1. ZrMnP (Pnma), double counting: fixed, kelvin: 600: PBEsol+DMFT at 600 K with a fixed double counting, paramagnetic Eg (DMFT, paramagnetic) 0.0 eV, largest persistent on-site moment along one axis in the paramagnetic DMFT solution 1.9 μB, maximum instantaneous local moment along a single axis (DMFT) 2.61 μB
2. rhombohedral HgKF3 (R3c): HSE06, on r2SCAN's cells pressure derivative of the energy gap calculated with HSE06 30 meV per GPa, dE_g/d(ln V) (HSE06) -1.30 eV
3. hexagonal Bi3Zn2Y4 (P6_3/mmc): r2SCAN largest atomic magnetic moment 0.09 μB, magnetization 0.04 T, absolute value of the spin polarization at EF 14 %, E(lowest non-FM order) − E(FM) 25 meV per magnetic atom
4. NaCuTe (C2/m): r2SCAN+rVV10 calculated minimum direct energy gap 1.28 eV